Computed values

rock-salt KCl
functional: HSE06
calculated smallest direct gap: 6.417 eV
lab value: band gap = 8.5 eV (rock-salt, approximate)

SnMoSe4 (space group P-6m2), As substituting for Se (next to 3 Mo), 1 in 16
functional: rev-vdW-DF2
energy of substitution: 0.96 eV

C1 Si1 (space group I4/mmm), neutral Si vacancy, under +2% of biaxial strain in the (001) plane, 32-atom cell
functional: vdW-DF-cx
density of states within about 0.4 eV of the Fermi energy: 0.252 states/eV per atom

As2 In4 N1 P1 (space group R3m), neutral As vacancy (site 1 of 2), 32-atom cell
functional: LDA
density of states within about 0.4 eV of the Fermi energy: 0.154 states/eV per atom